Simulation summary

| Compound | Symmetry | System | Theory | Remark | Result |
|---|---|---|---|---|---|
| Ni2Zn2Ge | P-3m1 | (10-10) surface, 13.6 Å film | rev-vdW-DF2 | doubtful: it includes the strain energy of another functional's geometry | surface energy 1.7 J m⁻² |
| Cu4Zn2SiGeS4Te4 | Amm2 | - | PET-MAD-S 1.6 (machine-learned potential) | - | compression modulus 65 GPa |
| B5PAs3Sb | R3m | (11-20) face, 3.4 Å thick film | PBEsol | - | EA 4.2 eV |
| blue gold (AuIn2) | - | Li_Au, 1/8 substitution | r2SCAN | - | substitutional energy 0.7 eV |
| Nb2Ge | I4/mcm | neutral N_i, Nb-rich environment, 24 atoms per supercell | PET-OMat-S (machine-learned potential) | - | E_form -0.8 eV |
| CaRhN | P4_2/mmc | - | r2SCAN | - | electronic DOS in a window of about ±0.4 eV centered on the Fermi energy 0.390 states/eV per atom |
| Ta4Pt5Zn | P4/mmm | - | r2SCAN | - | electronic DOS in a window of about ±0.2 eV centered on the Fermi energy 0.434 states/eV per atom |
| Ba2Fe2OS2F2 | I4/mmm | neutral V_O, 36-atom cell, chemical potentials of the pure elements | WC | doubtful: it includes the strain energy of another functional's geometry | E_form 3.7 eV |